Calculations on the Σ5 (210)[001] symmetric tilt grain boundary in fcc Cu with r2SCAN yield a distance from the center of the largest interstitial hole to the nearest nucleus of 2.02 Å.

Calculations on the asymmetric Σ3 [1-10] tilt boundary with (552) and (112) boundary planes in RuAl with the CsCl structure with r2SCAN yield a distance from the center of the largest interstitial hole to the nearest nucleus of 1.99 Å.

With r2SCAN, we obtain for the Σ51 (551)[1-10] symmetric tilt grain boundary in bcc W (remark: may depend on the cell's size) a distance from the center of the largest interstitial hole to the nearest nucleus of 2.11 Å.